Calculated properties

According to r2SCAN molecular dynamics, the recoil ejection of H from the surface of β-Si3N4(0001) with 6.0 Si-H and 6.0 NH per nm² (kick along the outward normal to the H atom, which has 1 H-Si bond to the surface and is outermost, 1.50 nm² cell at 0 K, one trajectory after a recoil of 4.375 eV) has a displacement of H along the outward surface normal after 1.94 fs of 0.53 Å, a displacement of H along the outward surface normal after 4.3 fs of 1.06 Å, a displacement of H along the outward surface normal after 7.55 fs of 1.57 Å, a displacement of H along the outward surface normal after 11.97 fs of 2.06 Å and a displacement of H along the outward surface normal after 17.65 fs of 2.53 Å.
According to r2SCAN molecular dynamics, the recoil ejection of H from the surface of surface obtained by adding 1.3 H atoms per nm² to bare Ru(0001) (individual trajectory of hydrogen recoiling perpendicularly outward from the very top of the slab, initial kinetic energy 3.067 eV, 3 H–Ru bonds to the surface, 0 K, 0.76 nm² cell) has a displacement of H along the outward surface normal after 2.29 fs of 0.54 Å, a displacement of H along the outward surface normal after 5 fs of 1.06 Å, a displacement of H along the outward surface normal after 8.83 fs of 1.58 Å, a displacement of H along the outward surface normal after 13.66 fs of 2.02 Å and a displacement of H along the outward surface normal after 22.12 fs of 2.54 Å.
At the r2SCAN molecular dynamics level, the recoil ejection of H from the surface of rearranged form of α-cristobalite SiO2(101) with NH2 (kick along the outward normal to the H atom, which has 1 H-N bond to the surface and is outermost, 1.63 nm² cell at 0 K, one trajectory after a recoil of 5.469 eV) shows a displacement of H along the outward surface normal after 1.81 fs of 0.53 Å, a displacement of H along the outward surface normal after 4.56 fs of 1.03 Å, a displacement of H along the outward surface normal after 10.46 fs of 1.57 Å, a displacement of H along the outward surface normal after 17.38 fs of 2.03 Å and a displacement of H along the outward surface normal after 26.19 fs of 2.56 Å.